Calculated properties

Compound  Symmetry  Method  Cell volume per atom [Å³ per atom]
ZrAu  P4/mmm  MACE-MPA-0 (machine-learned potential)  19.8
CaLa2SnN  P4/mmm  HSE12s  25.6